Simulation summary

gas-phase ion-pair formation e⁻ + MgCpH → MgH⁺ + Cp⁻ + e⁻
functional: PBE0-D3(BJ)//ωB97X-D3(BJ)
remark: not checked against measurements
thermochemical threshold energy at 0 K: 8.87 eV

H⁻ production by DEA to gas-phase SnHF2 with SnF2 as the neutral fragment
functional: ωB97M-V//ωB97X-D3(BJ)
remark: not checked against measurements
thermochemical threshold energy at 0 K: 0.05 eV

SO2Cl⁻ formation by electron attachment to gas-phase SO2Cl2 with loss of a neutral chlorine atom
functional: r²SCAN-D4//ωB97X-D3(BJ)
remark: not checked against measurements
thermochemical threshold energy at 0 K: -1.44 eV

gas-phase dissociative ionization e⁻ + GeMe3(SiH3) → GeMe3⁺ + SiH3 + 2 e⁻
functional: B2GP-PLYP-D3(BJ)//ωB97X-D3(BJ)
remark: not checked against measurements
thermochemical threshold energy at 0 K: 9.41 eV

La(NH2)⁻ + NH2 channel of dissociative attachment to La(NH2)2 in the gas phase
functional: B2GP-PLYP-D3(BJ)//ωB97X-D3(BJ)
remark: not checked against measurements; spin-contaminated
thermochemical threshold energy at 0 K: 3.45 eV

gas-phase ion-pair formation e⁻ + Cu(acac)2 → Cu(acac)⁺ + acac⁻ + e⁻, acac: acetylacetonato
functional: ωB97M-V//ωB97X-D3(BJ)
remark: not checked against measurements
thermochemical threshold energy at 0 K: 8.05 eV

gas-phase dissociative ionization e⁻ + n-C3F7OCF=CF2 → CF3CFCF2OCFCF2⁺ (rearranged) + F + 2 e⁻, parent molecule: perfluoro(propyl vinyl ether)
functional: PBE0-D3(BJ)//ωB97X-D3(BJ)
remark: a ground state's spin is unsure
thermochemical threshold energy at 0 K: 13.93 eV

dissociative electron ionisation of an isolated MnH(CO)3 molecule giving neutral Mn(CO)3, H⁺ and 2 outgoing electrons
functional: B2GP-PLYP-D3(BJ)//ωB97X-D3(BJ)
remark: not checked against measurements; a ground state's spin is unsure; spin-contaminated
thermochemical threshold energy at 0 K: 16.24 eV